DFT results

[DLPNO-CCSD(T)/CBS//B3LYP-D4 plus ωB97M-V/SMD solvation with no outer waters] aqueous equilibrium [Ge(OH)5]⁻ + H3PO4 ⇌ [Ge(HPO4)(OH)3]⁻ + 2 H2O, ligand, in any protonation state: phosphate (remark: not checked against measurements, and ωB97M-V/SMD's mean absolute error on binding constants is 8.1 log units): log10 of the equilibrium constant at 25 °C = 13.4
[B3LYP-D4/C-PCM] second transition state in the aqueous cleavage of the Si-O bond of Si(CH3)3-OSi(OH)3 (a cluster model of a silylated oxide or low-k film) by HO2⁻ (keeping its O-O bond), 3 further explicit waters, etchant at 1 mol/L, associative path; at this point: Si-O breaks: Si-O distance (bond to the leaving group) = 2.309 Å, magnitude of the imaginary frequency = 83 cm-1
[HSE06-D3//r2SCAN+rVV10] adsorbed HCl on β-Si3N4(0001) with surface densities of 6.0 nm⁻² OH and 6.0 nm⁻² NH, adsorbed without dissociation, 0.67/nm² (remark: not checked against measurements; the surface is metastable, as it has a lower form): adsorption energy (negative if bound) = -0.36 eV
[PBEsol ΔSCF on r2SCAN+rVV10 geometries] α-cristobalite SiO2(101) surface with 4.9 single silanol groups per nm², C atom (in C9H17HfN2O3; bonded to H, O and 2 C; one of 2 alike) of the adsorbed product of the step O-Hf(C5H5)(NMe2)2* + O3 → O-Hf(NMe2)2(C5H5O3)* (earlier: HfCp(NMe2)3 binds at O-H and loses NMe2 as HNMe2), surface concentration Γ = 0.61 nm⁻² (remark: its lab check passed, but had no case like this; the product may have lower forms): core-level C 1s binding energy (from the vacuum level of the adsorbate-free surface, calibrated to one measured line) = 291.60 eV
[rev-vdW-DF2//r2SCAN+rVV10] adsorbate-free Ge(001)-(2×1), reaction SnCl4(g) → SnCl3* + Cl* (dissociative adsorption; the two halves go to neighbouring atoms of two dimers in one row) at whichever two nearby dimer atoms give the lowest path (bare Ge and bare Ge), 2.56 nm² slab cell (remark: not checked against measurements): reaction energy (from the separated reactants to the product) = -2.43 eV
[LAK + Boltzmann transport] bcc W(110) roughened by 0.75 monolayer of its own atoms on random lattice sites, average of 2 samples, 114 Å² surface supercell (remark: the same calculation in r2SCAN missed its lab check): diffuseness 1 - p of electron scattering (share of drift momentum lost, 0 if specular) = 0.632, added resistivity times thickness per surface of a thick film (averaged over current directions) = 10.32 μΩ cm nm, added resistivity times thickness per surface of a thick film (current along [001]) = 13.83 μΩ cm nm, added resistivity times thickness per surface of a thick film (current along [1-10]) = 6.79 μΩ cm nm
[ωB97M-V//ωB97X-D3(BJ)] gas-phase dissociative ionization e⁻ + Ni(EtCp)(OH) → Ni(OH) + EtCp⁺ + 2 e⁻ (remark: not checked against measurements; a ground state's spin is unsure): thermochemical threshold energy at 0 K = 11.32 eV
[PBE0-D3(BJ)/SMD//B3LYP-D4 with no outer waters] aqueous conversion of [SbCl3(H2O)] (seesaw, singlet) to [SbCl3] (trigonal pyramidal, singlet), balanced with H2O(l) (remark: not checked against measurements): standard Gibbs energy change at 25 °C = -2.3 kJ/mol
[binary-encounter-Bethe (BEB) theory on Hartree-Fock orbitals with an ωB97M-V threshold] gaseous CClBrI, name: bromochloroiodomethyl radical (remark: not checked against measurements): peak total electron-impact ionization cross section = 13.6 Å², electron energy at the peak of the ionization cross section = 64 eV
[ωB97M-V//ωB97X-D3(BJ)] gaseous TaH(OiPr)2, name: hydridodiisopropoxotantalum (remark: not checked against measurements; a ground state's spin is unsure): adiabatic ionization energy = 5.90 eV
[harmonic transition-state theory on rev-vdW-DF2] elementary step CH3I* + * → CH3* + I* on Ru(0001) (remark: this method missed its lab check on barriers): log10 of the forward rate constant in s⁻¹ (200 °C) = 9.3, log10 of the forward rate constant in s⁻¹ (300 °C) = 9.8, log10 of the forward rate constant in s⁻¹ (400 °C) = 10.1, log10 of the backward rate constant in s⁻¹ (300 °C, per site at unit coverages) = -6.7, log10 of the reaction probability per collision from the gas (300 °C) = 0.0
[r2SCAN+rVV10] fluorinated β-Ga2O3 (010) surface with an F coverage of 11.6 nm⁻², reaction Ga(NMe2)3* → Ga vacancy + Ga(NMe2)3(g) at a top Ga atom (originally bonded to 3 F and 2 O), lateral cell area of 1.37 nm² (remark: not checked against measurements; a state may be metastable; the surface is metastable, as it has a lower form): desorption energy of the etch product = 5.50 eV
[scalar-relativistic r2SCAN] two-atom system of uncharged Al and La in free space, lowest of the calculated electronic states: highest occupied orbital energy (2 Å apart) = -3.19 eV, highest occupied orbital energy (2.2 Å apart) = -2.95 eV, highest occupied orbital energy (2.4 Å apart) = -3.36 eV
[harmonic transition-state theory on r2SCAN+rVV10//rev-vdW-DF2] CCHCH(C)O* → CCHO* + CHC* on Ir(211) (remark: the same calculation in rev-vdW-DF2 missed its lab check on barriers): log10 of the forward rate constant in s⁻¹ (200 °C) = 6.6, log10 of the forward rate constant in s⁻¹ (300 °C) = 7.9, log10 of the forward rate constant in s⁻¹ (400 °C) = 8.8, log10 of the backward rate constant in s⁻¹ (300 °C, per site at unit coverages) = -2.9
[RPBE] molybdenum (Mo), Cr_Mo-Va_Mo complex, at the energy minimum of the migration path (remark: a rival form or path lies close; the same calculation in PBEsol missed its lab check): relaxation volume = -9.5 Å³
[LAK on r2SCAN geometries] a-In–Ga–Zn–O with cation ratio In:Ga:Zn = 1:1:2, Ga atom (with a share of the trapped electrons; neighbours O at 1.83, 1.85 and 1.87 Å; nearest metal Ga at 2.56 Å; 1.56 Å from the defect) at an O vacancy (charge 0; the missing O was bonded to 1 In and 2 Ga; nearest metals Ga at 1.5 Å, Ga at 1.6 Å, In at 2.3 Å, Zn at 3.1 Å and Ga at 3.4 Å) (remark: such values missed their lab check; a learned potential made the glass; the sign means little, as η is near 1): quadrupole coupling C_Q of ⁷¹Ga = -9.1 MHz, field-gradient asymmetry η = 0.97